Computed values

Formula, Space group, System, Functional, Remark, Result
Rh3Pt5, #5, "v_Rh^0 center (next to 8 Pt and 4 Rh), 32-atom cell, Rh-rich", r²SCAN, -, defect formation energy 0.9 eV
Au3Ag7In2, P2/m, "Sn substituting for In, 1 in 4", LDA, -, density of states within about 0.4 eV of the Fermi level 0.323 states/eV per atom
CoPt3Ni2(010) surface, #65, 11.4 Å film, r²SCAN, -, net moment 0.8 μB per atom
RbMgCrBr6, -, "(11-20) film, about 10 Å thick, with I for the outermost Br", GGA-PBEsol, -, largest spin moment on one atom 2.860 μB
WVMo2Se8, #8, -, r2SCAN+D3(BJ), -, density of states within about 0.4 eV of the Fermi level 0.343 states/eV per atom
Fe3B4, #71, "C_B center (9-fold site), 1 in 20", PBEsol+DMFT, -, largest lasting moment of a d shell in the paramagnet 0.954 μB; largest instantaneous moment of a d shell 1.900 μB
NaCoNi2O6(100) surface, #12, 9.3 Å film, r2SCAN+rVV10, -, surface energy 1.7 J/m²
SrHgPb, #186, -, mBEEF, doubtful: it includes the strain energy of another functional's geometry, energy of formation -0.6 eV per atom